DFT results

r²SCAN run on Hf₂FePb [Cmcm] finished: net magnetic moment μ = 0.26 μB per atom
HSE run on UNCl [P4/nmm], +3% uniaxial strain along [001] finished: net magnetic moment μ = 0.67 μB per atom
GGA-PBEsol run on IrPd3 [Pm-3m], on the lattice of IrRh3 finished: isotropic shear modulus μ (Hill approximation) = 116.7 GPa, Hill-averaged Young's modulus = 312.2 GPa, C11 = 415.1 GPa, C12 = 271.2 GPa, C44 = 161.5 GPa, Voigt-Reuss-Hill Poisson ratio ν_VRH = 0.337
r2SCAN-L run on CoSnAl₂ [Cmcm] finished: D(E) averaged from about 0.2 eV below to about 0.2 eV above EF = 0.419 states/eV per atom
HSE06@PBE run on cubic Na₃SbSe₄, at 3 GPa finished: calculated bandgap energy = 1.62 eV
GGA-PBEsol run on Ti2MnRu3 [P4/mmm] finished: formation energy = -0.43 eV/atom
vdW-DF2 run on PdCuSb₄ [P4/mmm] finished: calculated bandgap energy = 0.00 eV
DFT-LDA run on SrPdPt₂O₆ [Cmmm] finished: mean atomic volume = 11.9 Å³/atom